First-principles data

With r²SCAN-D4//ωB97X-D3(BJ), we obtain for the gas-phase dissociative electron attachment e⁻ + CH2OMe → OCH3⁻ + CH2 (parent molecule: methoxymethyl radical) (remark: not checked against measurements) a thermodynamic threshold (T = 0 K) of 2.51 eV. Calculations on the gas-phase ion-pair formation e⁻ + InMe(NMe2)2 → InMe(NMe2)⁺ + NMe2⁻ + e⁻ with B2GP-PLYP-D3(BJ)//ωB97X-D3(BJ) (remark: not checked against measurements) yield a thermodynamic threshold (T = 0 K) of 8.10 eV. Calculations on the ionizing electron–WOCl4(AsH3) collision in the gas phase that yields the WOCl4 cation, a neutral AsH3 fragment and 2 free electrons with B2GP-PLYP-D3(BJ)//ωB97X-D3(BJ) (remark: not checked against measurements) yield a thermodynamic threshold (T = 0 K) of 10.83 eV. With PBE0-D3(BJ)//ωB97X-D3(BJ), we obtain for the gas-phase dissociative ionization e⁻ + BMe2(OEt) → BMe(OEt) + CH3⁺ + 2 e⁻ (remark: not checked against measurements) a thermodynamic threshold (T = 0 K) of 14.22 eV. Calculations on the gas-phase dissociative ionization e⁻ + TiCpF3 → TiF3⁺ + Cp + 2 e⁻ with r²SCAN-D4//ωB97X-D3(BJ) (remark: not checked against measurements) yield a thermodynamic threshold (T = 0 K) of 12.32 eV. Calculations on the gas-phase dissociative electron attachment e⁻ + ZrCp(NMe2)3 → ZrCp(NMe2)2 + NMe2⁻ with ωB97M-V//ωB97X-D3(BJ) (remark: not checked against measurements) yield a thermodynamic threshold (T = 0 K) of 3.07 eV. Calculations on the gas-phase ion-pair formation e⁻ + Si3Cl8 → SiCl3SiCl2SiCl2⁺ (rearranged) + Cl⁻ + e⁻ (parent molecule: octachlorotrisilane) with r²SCAN-D4//ωB97X-D3(BJ) (remark: not checked against measurements) yield a thermodynamic threshold (T = 0 K) of 7.90 eV. With CCSD(T)//ωB97X-D3(BJ), we obtain for the gas-phase dissociative electron attachment e⁻ + c-C4H6F2 → C4H5F2 (SMILES FC1(F)[CH]CC1) + H⁻ (parent molecule: 1,1-difluorocyclobutane) (remark: not checked against measurements) a thermodynamic threshold (T = 0 K) of 3.59 eV.